Within PBE, Ge3SiO8 (Cmmm) (under biaxial strain of +0.5% in the (001) plane) is found to have an electron effective mass of 0.25 m_0.